Simulation summary

Formula & System & Functional & Remark & U_eff = E(q+1) + E(q−1) − 2E(q) at q = -1 [eV] \\
\hline
Si on C's site near the interface of SiO2 on 4H-SiC(1-100) & 0.2 Å into the amorphous SiO2 from interface 2, at a site bonded to 1 O + 3 Si & TASK & one site in one model; the same calculation in HSE06 missed its lab check & 0.34 \\